Simulation summary

We ran r2SCAN on Sc3Cu2Al7 (C2/m) and found that its unit-cell edge length a is 9.197 Å, its b-axis lattice constant is 5.307 Å and its c-axis length is 8.790 Å.
We ran SG4 on NiScC$_2$(100) (P4/nmm) (10.0 Å slab) and found that its density of electronic states g(E) within roughly 0.2 eV on either side of the Fermi level is 0.471 states/eV per atom.
We ran PBEsol on Cu$_2$Ag$_2$Co (I4/mmm) and found that its density of electronic states g(E) within roughly 0.2 eV on either side of the Fermi level is 0.757 states/eV per atom, its spin polarization around the Fermi energy is -61.84 % and its largest atomic spin magnetic moment is 1.478 μ_B.
We ran HSE06 on Zn$_2$Rh$_3$Ba (P6/mmm) and found that its elastic stiffness coefficient c$_{33}$ is 207.2 GPa, its elastic stiffness coefficient c$_{44}$ is 53.95 GPa, its ν$_{VRH}$ is 0.302, its longitudinal sound speed in the polycrystalline material is 4.536 km s⁻¹, its polycrystalline shear wave velocity is 2.414 km s⁻¹ and its θ$_D$ from elastic constants is 305.5 K.
We ran r2SCAN on the (100) surface of BaRhB (P4/nmm) (9.7 Å film) and found that its avg. NN distance r$_{NN}$ is 2.381 Å, its extent of the slab's atomic coordinates along the surface normal is 8.716 Å and its shortest interatomic contact is 2.027 Å.
When a substitutional Mo impurity at the Zr site (3-fold site) in Zr$_3$GeN$_2$ (P6$_3$/mmc) (sublattice concentration 1/18) is calculated with HSE06 (remark: doubtful: it includes the strain energy of another functional's geometry), the substitution energy is 2.2 eV.
When a neutral vacancy on the Ti sublattice (site 1 of 2) in Ru$_6$NbTa$_2$Ti$_3$ (I4/mmm) (24-atom supercell) is calculated with r2SCAN, the density of electronic states g(E) within roughly 0.4 eV on either side of the Fermi level is 0.513 states/eV per atom.
When a neutral Pt-on-Zn antisite defect in Zn$_2$Pt$_7$Sr$_3$ (C2/m) (pure-element reservoirs, 48-atom supercell) is calculated with PET-MAD-S 1.6 (machine-learned potential), the E$_{form}$ is 0.7 eV.
When the (010) surface of Mg3Se2Te (Cc) (19.4 Å film) is calculated with PBEsol, the E$_{vac}$ − E$_{CBM}$ is 3.7 eV.
When CrV$_8$(101) (I4/mmm) (5.6 Å slab) is calculated with LDA, the computed energy band gap is 0.0 eV.
We ran SevenNet-0 (machine-learned potential) on HfPb$_6$O$_8$ (Fm$\bar{3}$m) and found that its E$_f$ is -1.5 eV atom⁻¹.
We ran PBEsol on a neutral Kr interstitial in Ga$_2$Ba$_3$ (P4/mbm) (30-atom supercell, Ba-rich conditions) and found that its E$_{form}$ is 1.3 eV.